Calculated properties

At the r²SCAN+U+rVV10 level, Rb$_{2}$NiFeCl$_{6}$ (P4/mmm, #123) shows a volume of 23.4 Å³/atom. At the r2SCAN meta-GGA level, BeTe (P-3m1) shows a volume of 24.7 Å³/atom.